Computed values

* amorphous gallium zinc oxide with an atomic Ga:Zn ratio of 5:1, O atom (neighbours Ga at 1.84 Å (which has 4 O), Ga at 1.84 Å (4 O), Zn at 2.06 Å (4 O); 2.35 Å from the defect) at an O vacancy (charge +2; the missing O was bonded to 3 Ga and 1 Zn; nearest metals Zn at 2.3 Å, Ga at 2.4 Å, Ga at 2.5 Å, Ga at 2.6 Å and Ga at 3.2 Å): HSE06 ΔSCF on r²SCAN geometries (remark: not checked against measurements; a learned potential made the glass; includes a lasting rearrangement of the glass; without the cell's charged background, about 0.2 eV higher per unit of positive charge) core-level O 1s binding-energy shift (relative to its element's mean in the defect-free film) 0.25 eV
* gaseous Sn(N(CH3)2)(CH3)3: ωB97X-D3(BJ) dipole moment 0.98 D
* cubic diamond (carbon), substitutional Cd atom, charge -1, spin 1/2, about C3v symmetry, nucleus: C with 3 C at 1.49 Å and 1 Cd at 1.94 Å, with the most spin: PBEsol on HSE06 geometries (remark: a mean over unlike nuclei or directions) isotropic ¹³C hyperfine coupling a 30.9 MHz, axial ¹³C hyperfine coupling b (A∥ = a + 2b) 39.3 MHz, net spin on the atom (in its Voronoi cell) 0.317 electrons
* amorphous phase of In-Ga-Zn-O with 2:1:2 cation stoichiometry, In atom (neighbours O at 2.07, 2.10, 2.12 and 2.20 Å; nearest metal In at 3.13 Å; 2.05 Å from the defect) with the most spin in its sphere at an O vacancy with one H 3.6 Å away (charge 0; as H on metal; the missing O was bonded to 1 In, 1 Ga and 1 Zn; the metals nearest to the vacant site are In at 1.9 Å, In at 2.0 Å, In at 2.1 Å, In at 3.3 Å and In at 3.8 Å): DFT-r2SCAN (remark: a learned potential made the glass; this form is never the stable one in HSE06) net s spin on the atom (in its PAW sphere) 0.063 electrons, net p spin on the atom (in its PAW sphere) 0.039 electrons, net d spin on the atom (in its PAW sphere) 0.008 electrons
* BaF2(111) facet, reaction Ba(OCH3)* + F* + CH3OH(g) → Ba(OCH3)2* + HF(g) at a top Ba atom (originally bonded to 7 F), 1.48 nm² cell: RPBE//r²SCAN+rVV10 (remark: not checked against measurements) reaction energy of the ligand's uptake 1.09 eV
* SiH3SiH2 adsorbed on Si-terminated TaSi2(10-12) precovered with 9.2 Cl per nm², 1.53 nm² cell: RPBE//rev-vdW-DF2 (remark: the same calculation in rev-vdW-DF2 missed its lab check on clean surfaces; the surface itself rearranges; the layer rearranges into a higher form than its reference, and a lower one may exist; the layer has a lower arrangement that the search missed; may include a further rebuilding of the surface; the layer is metastable; the clean surface was searched harder than the layer) change in adsorption energy from the clean surface (positive if weaker) 2.08 eV
* m-Hf0.5Zr0.5O2 (011) slab in vacuum (P21/c, 8 cation layers), Hf and Zr in alternate planes, with 3 HCl taken up on each face per 38 Å² cell: one-shot HSE06 on r²SCAN+rVV10 orbitals and geometries (remark: not checked against measurements; some molecules are loosely bound and turn easily; sensitive to the arrangement of H) change in ionisation energy from the bare film (from the bulk band edge, mean of both faces) 2.07 eV
* gallium(III) antimonide (GaSb) (space group F-43m, #216), under a constant hydrostatic tension of 2 GPa, in tension along [100], other stresses relaxed, stress and strain counted from the hydrostatic state: DFT-r2SCAN true tensile stress (at 30% tensile strain) 12.0 GPa, true tensile stress (at 32.5% tensile strain) 11.9 GPa, true tensile stress (at 35% tensile strain) 11.4 GPa
* H-decorated O vacancy near the interface of amorphous La2O3 on amorphous SiO2, 6.1 Å into the amorphous La2O3 from interface 1: DFT-HSE06 (remark: one site in one model; the passivant doesn't stay bonded at the defect; its depth differs with its charge) net spin moment (charge state +2) 1 μB, length of the H atom's shortest bond, to O (charge state +2) 0.974 Å, intrinsic atomic orbital (IAO) charge of the H atom (charge state +2) 0.35 e, largest Hirshfeld spin of one atom, on La (charge state +2) 0.25 μB
* reaction Mo(CH2CHCH2)(Cp)* → Mo(Cp)* + CH2CHCH2* on Mo(110): harmonic transition-state theory on r²SCAN+rVV10//rev-vdW-DF2 (remark: the same calculation in rev-vdW-DF2 missed its lab check on barriers; an adsorbate's ring lies on the surface, and has nearly left its metal) log10 of the backward rate constant in s⁻¹ (300 °C, per site at unit coverages) 5.2
* amorphous SiO2 with 4.1 OH per nm², C atom (in a molecule with no bond to the surface; bonded to 2 H, N and C; one of 2 alike) of intact adsorbed HNEt2, coverage 0.69 per nm²: PBEsol ΔSCF on r²SCAN+rVV10 geometries (remark: not checked against measurements; one small patch, and a learned potential made the glass; the surface is metastable, as it has a lower form; at best metastable, as a reacted form is lower) core-level C 1s binding-energy shift (relative to C bonded to 2 H, N and C in gaseous HNEt2) -0.18 eV
* SiH3(NMe2) adsorbed on bare tetragonal SrTiO3(001), TiO2-ended, coverage 0.83 per nm², intact: rev-vdW-DF2//r²SCAN+rVV10 (remark: not checked against measurements; the real surface's reconstruction is left out) adsorption energy (negative if bound) -1.94 eV